Calculated properties

[HSE06 on r2SCAN geometries] amorphous InGaZnO4 (cooled at 270 K/ps), In atom (with a share of the trapped electrons; neighbours O at 2.07, 2.20, 2.33 and 2.39 Å; nearest metal In at 2.76 Å; 3.21 Å from the defect) at interstitial H (charge -1; as a hydroxyl; nearest metals In at 2.5 Å, In at 2.5 Å, In at 2.8 Å, Zn at 2.8 Å and In at 3.0 Å) (remark: such values missed their lab check, which had only other elements; a learned potential made the glass; metals trap two of the electrons, and in HSE06 such forms are almost never as stable as charge +1): quadrupole coupling C_Q of ¹¹⁵In = -292 MHz, field-gradient asymmetry η = 0.49